Computed values

compound  symmetry  functional  result
ordered AuTe0.5Se0.25S0.25  Cm, monoclinic  PET-MAD-S 1.6 (machine-learned potential)  heat of formation 0.06 eV atom⁻¹
WMn2  Fd-3m, cubic  PBEsol+DMFT  computed energy band gap 0.00 eV